gaseous BMe3(OH2), name: aquatrimethylboron
functional: G0W0@ωB97X-D3(BJ)//ωB97X-D3(BJ)
remark: not checked against measurements
binding energy of occupied level 10, counted from the highest, with levels of like energy grouped: 21.5 eV
binding energy of occupied level 11, counted from the highest, with levels of like energy grouped: 22.7 eV
binding energy of occupied level 12, counted from the highest, with levels of like energy grouped: 33.7 eV

gaseous HOCH2CH2OH, name: ethylene glycol
functional: G0W0@ωB97X-D3(BJ)//ωB97X-D3(BJ)
remark: not checked against measurements
binding energy of occupied level 10, counted from the highest, with levels of like energy grouped: 20.9 eV
binding energy of occupied level 11, counted from the highest, with levels of like energy grouped: 24.3 eV
binding energy of occupied level 12, counted from the highest, with levels of like energy grouped: 31.7 eV
binding energy of occupied level 13, counted from the highest, with levels of like energy grouped: 32.4 eV

gaseous SH(OEt), name: ethoxohydridosulfur
functional: G0W0@ωB97X-D3(BJ)//ωB97X-D3(BJ)
remark: not checked against measurements
binding energy of occupied level 10, counted from the highest, with levels of like energy grouped: 20.6 eV
binding energy of occupied level 11, counted from the highest, with levels of like energy grouped: 22.3 eV
binding energy of occupied level 12, counted from the highest, with levels of like energy grouped: 24.9 eV
binding energy of occupied level 13, counted from the highest, with levels of like energy grouped: 32.2 eV

gaseous BCl(NH2)2, name: diaminochloroborane
functional: G0W0@ωB97X-D3(BJ)//ωB97X-D3(BJ)
remark: not checked against measurements
binding energy of occupied level 10, counted from the highest, with levels of like energy grouped: 24.9 eV
binding energy of occupied level 11, counted from the highest, with levels of like energy grouped: 27.1 eV
binding energy of occupied level 12, counted from the highest, with levels of like energy grouped: 28.0 eV

gaseous BMeBr2, name: dibromo(methyl)borane
functional: G0W0@ωB97X-D3(BJ)//ωB97X-D3(BJ)
remark: not checked against measurements
binding energy of occupied level 10, counted from the highest, with levels of like energy grouped: 23.2 eV
binding energy of occupied level 11, counted from the highest, with levels of like energy grouped: 24.2 eV
binding energy of occupied level 12, counted from the highest, with levels of like energy grouped: 25.1 eV